Simulation summary

[GGA-PBE] L12 AuCu3, neutral V_Cu, 32-atom simulation cell: mean radial displacement of the defect's first coordination shell (positive outward) = -0.019 Å, maximum atomic displacement in the host lattice = 0.063 Å
[GGA-PBEsol] 2H-SiC, (10-10) face, 8.0-Å-thick slab passivated with hydrogen: γ (relative to bulk and molecular H2) = 0.009 J/m^2
[PET-OMat-S (machine-learned potential)] Pb5Se4Te [R-3m]: min. optical phonon freq. at Γ (imag. as negative) = 18.70 1/cm
[PET-OMat-S (machine-learned potential)] ordered CdTe0.25S0.75 [P-43m, no. 215]: G_VRH = 15.38 GPa, polycrystalline Young's modulus (Hill) = 41.61 GPa, energy relative to the composition-weighted average of CdTe and CdS in their F-43m forms = 28.61 meV atom⁻¹, Poisson's ratio from the Hill-averaged bulk and shear moduli = 0.353, vL (polycrystal) = 3.716 km s⁻¹, vt (polycrystal) = 1.772 km s⁻¹
[GGA-PBE] wurtzite AlAs [P63mc, no. 186], (10-10) face, 10.5 Å thin film: surface energy σ = 0.62 J/m^2
[GGA-PBEsol] CoTa2O6 [C2/m]: magnetic moment per atom = 0.33 Bohr magnetons per atom
[GGA-PBE] Na3LiBrCl3 [R3m]: mean high-frequency relative permittivity = 2.229, directionally averaged long-wavelength refractive index = 1.493, Δn (ne − no) = 0.002
[GGA-PBEsol] ordered GaAs0.8Sb0.2 [Cm, no. 8], neutral As_Ga (site 5 of 5), 30-atom supercell, referenced to the pure elements: ΔEf = 1.60 eV